At the r²SCAN level, interstitial hydrogen in amorphous InGaZnO4 (charge state -1, H bonded to In (1.79 Å) and Zn (1.99 Å), closest O 2.77 Å away from H) (remark: a learned potential made the glass; this method's wavenumbers just missed their lab check) shows a highest harmonic wavenumber of H of 1507 cm-1 and a Bader charge of H of -0.40 e.

At the PBEsol level, the strontium titanium oxide SrTiO3 (Pm-3m) (cubic perovskite structure, in tension along [100], other stresses relaxed) (remark: in r2SCAN the structure is unstable, or nearly so, even before it's strained) shows a true tensile stress (at 15% tensile strain) of 22.4 GPa, a true tensile stress (at 17.5% tensile strain) of 23.4 GPa, a true tensile stress (at 20% tensile strain) of 24.0 GPa, a true tensile stress (at 22.5% tensile strain) of 24.2 GPa, a true tensile stress (at 25% tensile strain) of 24.1 GPa and a true tensile stress (at 27.5% tensile strain) of 23.9 GPa.

At the r2SCAN+rVV10 level, a surface Rh atom (bonded to 9 Rh, and to C of the adsorbate; level with the adsorbate-free surface's top heavy atom; one of 3 alike) beside the adsorbed product of the step InMe3 → InMe2* + Me* on bare Rh(111) slab (coverage = 1.01/nm2) (remark: the product may have lower forms) shows a shortest bond length Rh-Rh of 2.65 Å, a longest bond length Rh-Rh of 2.71 Å and a bond length Rh-C (to the adsorbate) of 2.27 Å.

According to harmonic transition-state theory on r2SCAN+rVV10//rev-vdW-DF2, the elementary step SiHI2* + * → SiHI* + I* on Cu(111) (remark: the same calculation in rev-vdW-DF2 missed its lab check on barriers; no saddle, as the path falls straight to the products; a reactant or product has no intact minimum) has a log10 of the backward rate constant in s⁻¹ (300 °C, per site at unit coverages) of 10.8.

At the RPBE + defect scattering theory level, TiSi2 (Fddd) (with a the shortest axis and c the longest) (remark: not checked against measurements) shows a residual resistivity per at.% of excess Ti (dilute limit, with Ti on Si's site as the compensating defect) of 27.2 μΩ cm.

According to rev-vdW-DF2//r2SCAN+rVV10, the reaction MoOCl4 → MoCl4* + O* on Ta(110) (clean surface) (1.23 nm² periodic slab model) (remark: r2SCAN+rVV10 missed its lab check on barriers; a higher saddle may lie on the way) has a transition-state energy (relative to the separated reactants) of -7.37 eV and a largest barrier from a minimum on the path itself of 0.36 eV.

At the r²SCAN level, substitutional F on the O site complexed with a missing O atom (F_O–v_O) in quartz (SiO2) (P3221) (net charge -1 e) shows a Bader charge of O (one atom 4.0 Å from the defect's centre) of -1.62 e, a Bader charge of O (one atom 4.3 Å from the defect's centre) of -1.62 e, a Bader charge of O (mean over 2 atoms 4.4 Å from the defect's centre) of -1.62 e and a Bader charge of O (one atom 5.2 Å from the defect's centre) of -1.62 e.

According to r²SCAN, an O atom (bonded to 2 In and 1 Ga; 3.80 Å from the defect) at an O vacancy holding one H (charge -1; as H on metal; the missing O was bonded to 2 In and 1 Zn; nearest metals Ga at 1.1 Å, Zn at 1.8 Å, Zn at 2.0 Å, In at 3.3 Å and Zn at 3.4 Å) in amorphous 3:1:1 indium-gallium-zinc oxide (remark: not checked against measurements; a learned potential made the glass; it may ionize in a larger cell; metals trap two of the electrons, and in HSE06 such forms are almost never as stable as charge +1; without the cell's charged background, about 0.2 eV higher per unit of positive charge; with the core hole its sign may differ) has an initial-state O 1s binding-energy shift (relative to its element's mean in the defect-free film) of -0.71 eV and an initial-state O 1s binding-energy shift (relative to the same atom without the defect) of -0.16 eV.

At the transition-state theory on PBEsol with r2SCAN+rVV10's prefactor level, a single ruthenium adatom on W(110) whose surface layer is a quarter Mg (remark: not checked against measurements; the added element's arrangement is assumed; the prefactor is assumed, and may be tenfold off) shows a rate per path of exchange with a surface atom (25 °C) of 6.9e-22 s⁻¹, a rate per path of exchange with a surface atom (100 °C) of 4.2e-15 s⁻¹, a rate per path of exchange with a surface atom (250 °C) of 2.2e-07 s⁻¹ and a rate per path of exchange with a surface atom (400 °C) of 0.0043 s⁻¹.

At the r2SCAN+rVV10//rev-vdW-DF2 level, the reaction 1/2 [NiCl2]2(g) + 5/2 SiH3N(CH3)2(g) → NiSi2(s) + 1/2 SiCl4(g) + 5/2 HN(CH3)2(g) + 5/2 H2(g) (remark: this method missed its lab check, putting depositions too far uphill) shows an electronic reaction energy of -2.97 eV, a reaction free energy with each gas at 1 bar (200 °C) of -3.93 eV, a reaction free energy with each gas at 1 bar (300 °C) of -4.15 eV and a reaction free energy with each gas at 1 bar (400 °C) of -4.36 eV.

At the RPBE level, atomic Cl adsorbed on bare θ-TaN(0001), ending in Ta (coverage 1.12 per nm²) (remark: the same calculation in r2SCAN+rVV10 missed its lab check; the surface is metastable, as it has a lower form) shows an adsorption energy (negative if bound) of -4.50 eV and an adsorption energy (against half a free Cl2 molecule) of -3.20 eV.

At the r2SCAN+rVV10 level, Cu adatom on free-standing N-doped monovacancy graphene, with the 3 atoms around the C vacancy replaced by N (where the adatom comes to rest) (remark: this method missed its lab check) shows a distance from the sheet's mid-plane of 1.27 Å.